First-principles data

HfZrMo intermetallic, (100) film, approximately 8 Å thick | PBEsol | unit-cell parameter a: 3.349 Å | unit cell dimension b: 10.31 Å | mean NN distance: 2.728 Å | thickness d from the bottommost to the topmost atom: 6.598 Å
Nb4AlC3 MAX phase, oxygen substitutional on carbon (site 1 of 2), 16.7% O doping | r²SCAN | unit-cell parameter a: 3.151 Å | cell length c: 24.33 Å | avg. dopant–NN distance (6 neighbors): 2.373 Å | atomic volume change ΔΩ/Ω_0: 0.781 %
ordered In0.8Al0.2P0.6As0.4 [Cm], selenium substitutional on arsenic, site fraction 1/6 | r²SCAN | unit-cell parameter a: 7.232 Å | unit cell dimension b: 21.02 Å | cell length c: 4.163 Å | avg. dopant–NN distance (4 neighbors): 2.694 Å | atomic volume change ΔΩ/Ω_0: 1.436 %
strontium platinum indium germanide Sr2Pt3InGe4 [P-4m2] | r²SCAN | unit-cell parameter a: 4.404 Å | cell length c: 10.59 Å
NbWMo2 intermetallic [F-43m] | r²SCAN | unit-cell parameter a: 6.375 Å
barium platinum tin germanide BaPtSnGe2 [I4mm], palladium substitutional on platinum, site fraction 1/5 | r²SCAN | unit-cell parameter a: 4.730 Å | cell length c: 10.52 Å | avg. dopant–NN distance (5 neighbors): 2.601 Å | atomic volume change ΔΩ/Ω_0: 0.158 %
Ac2GeI2 [R-3m], tin substitutional on germanium, site fraction 1/7 | rev-vdW-DF2 | unit-cell parameter a: 4.657 Å | cell length c: 32.88 Å | avg. dopant–NN distance (6 neighbors): 3.287 Å | atomic volume change ΔΩ/Ω_0: 0.913 %
hafnium tungsten titanium oxide HfWTi2O8 [P-4m2], niobium substitutional on tungsten, site fraction 1/4 | r²SCAN | unit-cell parameter a: 3.918 Å | cell length c: 9.477 Å | avg. dopant–NN distance (6 neighbors): 1.997 Å | atomic volume change ΔΩ/Ω_0: 2.092 %
LaYO2Te [I4mm], As substituting for Te, 1 in 5 | r²SCAN | unit-cell parameter a: 3.997 Å | cell length c: 12.92 Å | avg. dopant–NN distance (22 neighbors): 3.771 Å | atomic volume change ΔΩ/Ω_0: -0.782 %
SnGe2Si2 [P-1] | r²SCAN | unit-cell parameter a: 4.066 Å | unit cell dimension b: 5.749 Å | cell length c: 10.73 Å
iridium tin boride Ir2SnB2 [I4/mmm] | r²SCAN | unit-cell parameter a: 3.283 Å | cell length c: 12.03 Å | crystal density: 13.44 g/cm³ | mean NN distance: 2.298 Å | Sn–neighbour distance averaged over the 8 closest atoms: 2.813 Å
ordered Ba0.5Sr0.5PtGa [P-3m1] | r²SCAN | unit-cell parameter a: 4.348 Å | cell length c: 9.306 Å | crystal density: 8.225 g/cm³ | mean NN distance: 2.814 Å | shortest interatomic distance: 2.510 Å